{"compound": "a free-standing (100) film of 6 cation layers cut from non-polar orthorhombic (Pbcn) ZrO2", "system": "indexed on a 5.0 × 5.6 × 5.2 Å cell, at -1.5% biaxial strain, bare", "method": "r2SCAN+rVV10", "remark": "not checked against measurements", "in-plane stress along the cell's 5.11 Å edge (of the equally strained bulk crystal, positive if tensile) [GPa]": -1.30, "in-plane stress perpendicular to the cell's 5.11 Å edge (of the equally strained bulk crystal, positive if tensile) [GPa]": 2.85, "in-plane shear stress magnitude along the cell's 5.11 Å edge (of the equally strained bulk crystal) [GPa]": 0.00}